{"compound": "monoclinic Ti₅TaN₆", "space_group": "C2/m, No. 12", "system": "B at infinite dilution", "method": "r2SCAN meta-GGA", "solution energy of B on the N site [eV]": -0.16, "N-site substitutional solution enthalpy of B at solute saturation [eV]": 1.22, "volume change per B atom substituting for N [Å^3]": 3.1}